According to r2SCAN+U, FeAlO(PO4) (P21/c) has an average second-order on-site IFC of Fe atoms of 166 N/m, an average second-order on-site IFC of Al atoms of 465 N/m, an average second-order on-site IFC of P atoms of 1036 N/m and an average second-order on-site IFC of O atoms of 357 N/m.